DFT results

r²SCAN+rVV10 run on Si(100)-(2×1), with one H on each dimer atom, etch step (*Ge)(*Si)(*SiH)SiH + HCl(g) → (*Si)(*SiH)SiHCl + *GeH (HCl breaking the Si-Ge back bond; Ge in place of one of the site's Si neighbours), 1.18 nm² cell finished: length of the new Si-Cl bond in the product = 2.08 Å, length of the new Ge-H bond in the product = 1.53 Å
PBE0-D3(BJ) run on the gas-phase reaction AsEt3 + NH3 → AsEt2(NH2) + C2H6 (remark: not checked against measurements; the barrier from the reactants' complex may be much higher) finished: activation enthalpy at 298 K (one step, from separated reactants) = 245.9 kJ/mol, activation entropy at 298 K and 1 bar (one step, from separated reactants) = -151 J/(mol K)
PBE0-D3(BJ)//ωB97X-D3(BJ) run on gas-phase dissociative electron attachment e⁻ + AcOEt → CH3CHOC(O)CH3⁻ + H, parent molecule: ethyl acetate (remark: not checked against measurements) finished: thermochemical threshold energy at 0 K = 3.69 eV
ωB97X-D3(BJ) run on gaseous IrO4⁺, singlet, cation of: iridium tetroxide finished: Hirshfeld charge on the Ir atom = 1.19 e, Hirshfeld charge on each O atom = -0.05 e
RPBE + transition-state theory with r²SCAN vibrations run on Al6 Re1 in #63, V_Al–V_Re complex (remark: the same calculation in r2SCAN missed its lab check on diffusion in compounds; a lower path may exist; may depend on the cell's size) finished: log10 of the defect's own diffusion coefficient in cm²/s at 300 °C (along c) = -25.1
r²SCAN+rVV10 run on rearranged OH-terminated amorphous InGaZnO4 with 0.9 OH/nm² replaced by Cl, 1.16 nm² slab cell (remark: one patch of a glass that a learned potential made) finished: mean Bader charge (added Cl bonded to 1 In) = -0.67 e, mean Cl-In bond length (added Cl bonded to 1 In) = 2.411 Å
PBE0-D3(BJ) run on the gas-phase reaction PdCp(allyl) + NH3 → Pd(allyl)(NH2) + CpH (remark: not checked against measurements) finished: reaction enthalpy at 298 K = 131.4 kJ/mol, reaction entropy at 298 K and 1 bar = 32 J/(mol K)
HSE06-D3//r²SCAN+rVV10 run on HCOOH adsorbed on bare rutile TiO2(110), coverage 0.87 per nm², reacted: split into CHO2 (on Ti) and H (on O), 1 O-H bond opened (remark: depends on the slab's thickness; other products may be lower) finished: reactive adsorption energy from the gas (negative if exothermic) = -2.17 eV
DFT-r2SCAN run on Pd2 Si2 Y1 in #139 (remark: not checked against measurements) finished: share of the projected density of states at the Fermi level (Y s orbitals) = 2 %, share of the projected density of states at the Fermi level (Y p orbitals) = 1 %, share of the projected density of states at the Fermi level (Y d orbitals) = 27 %, share of the projected density of states at the Fermi level (Si s orbitals) = 4 %, share of the projected density of states at the Fermi level (Si p orbitals) = 28 %, share of the projected density of states at the Fermi level (Si d orbitals) = 1 %
transition-state theory on rev-vdW-DF2//r²SCAN+rVV10 run on clean Mo(110) surface, reaction MoO2Cl2 → MoO2Cl* + Cl* at a full inhibitor layer of methanesulfonic acid (bound by MeSO3H → CH3SO3* + ½ H2; 5.9 per nm²), less one molecule per cell,, 10 Pa gas pressure, 1.54 nm² cell (remark: not checked against measurements; its electronic state is in doubt; the inhibitors move aside, over an unknown barrier; the reference layer relaxed to a lower form; with estimated vibrations) finished: Arrhenius activation energy of the reaction from the adsorbed state (400 °C) = 0.74 eV, log10 of the rate constant of the reaction from the adsorbed state in s⁻¹ (400 °C) = 7.7, log10 of the reverse rate constant in s⁻¹ (400 °C) = 12.5, log10 of the forward rate per site in s⁻¹, ignoring the reverse reaction (400 °C) = 1.3
PBE0-D3(BJ)/SMD//B3LYP-D4 run on aqueous cleavage of the Ge-Ge bond of GeH2(GeH3)-GeH3 (a cluster model of germanium) by HF with H3O⁺, 3 further explicit waters, etchant at 1 mol/L, its parts already together, an alternative to the lowest path found, dissociative path (remark: this method missed its lab check; rough, as a constrained structure stands in for a saddle; ωB97M-V's barriers for Ge and SiGe are far above those from measured etch rates) finished: Gibbs energy barrier at 25 °C (largest rise from the reactants or any minimum reached first) = 177.6 kJ/mol
PBE0-D3(BJ)//ωB97X-D3(BJ) run on process C5F12(g) + e⁻ → CF3CF2CF2CF2CF2(g) + F⁺(g) + 2e⁻, parent molecule: perfluoropentane finished: thermochemical threshold energy at 0 K = 22.54 eV
r²SCAN+rVV10 run on clean Co(0001) surface, tetrakis(dimethylamido)zirconium adsorbed, in-plane cell area 0.84 nm² (remark: crowded by its periodic images) finished: shortest distance from the molecule's N to the surface's Co = 2.01 Å, shortest distance from the molecule's Zr to the surface's Co = 2.90 Å, elongation of the molecule's most stretched Zr-N bond on adsorption = 13 %, net Bader charge of the adsorbed molecule = -0.02 e
r²SCAN+rVV10 run on a shorted capacitor of tetragonal (P4mm) BaTiO3 (001) between Pt(001) electrodes, 13 cation planes thick, ending in BaO, fcc Pt strained to fit the film, abrupt single-domain model, planes counted from the interface that the polarization points away from (remark: not checked against measurements) finished: mean cation Bader charge in cation plane 13 = 1.54 e
ωB97M-V/C-PCM//B3LYP-D4 with no outer waters run on aqueous-phase ligand substitution [Cu(H2O)6]²⁺ + C4H2O4²⁻ → [Cu(C4H2O4)(H2O)3] + 3 H2O, ligand, in any protonation state: maleate (remark: the same calculation in ωB97M-V/SMD missed its lab check) finished: log10 of the binding constant at 25 °C = 23.0
r²SCAN+rVV10 run on B3-type ZnO:In with cation-site occupancies of 4.17% In and 2.08% compensating vacancies, unstressed, disorder represented by a single Zn45In2O48 quasirandom cell finished: mean Bader charge of Zn = 1.28 e, mean Bader charge of In = 1.83 e, mean Bader charge of O = -1.28 e